First-principles data

adsorbate-free W (110) facet, C atom (in C6H14N; bonded to H, N and 2 C; one of 2 alike) of the adsorbed product of the step SiH3(NiPr2) → SiH3* + NiPr2*, areal coverage of 0.88 per square nanometer by r2SCAN+rVV10 (remark: the product may have lower forms) => interatomic distance between bonded C and H atoms 1.12 angstrom, interatomic distance between bonded C and N atoms 1.50 angstrom, shortest C–C bond length 1.52 angstrom, max. C-C bond distance 1.53 angstrom, vertical position with respect to the top non-H surface atom prior to adsorption 2.7 angstrom
hydroxylated wurtzite ZnO(0001) (5.6 bridging OH/nm²), C atom (bonded to H and 2 O, and to O of the surface) of intact adsorbed HCOOH, areal coverage of 0.92 per square nanometer by r2SCAN+rVV10 (remark: the slab has an unscreened polarization field; at best metastable, as a reacted form is lower; a bond of the surface opens) => interatomic distance between bonded C and H atoms 1.10 angstrom, shortest C–O bond 1.29 angstrom, longest C-O bond distance 1.48 angstrom, r(C_ads–O_surf) 1.48 angstrom, vertical position with respect to the top non-H surface atom prior to adsorption 1.1 angstrom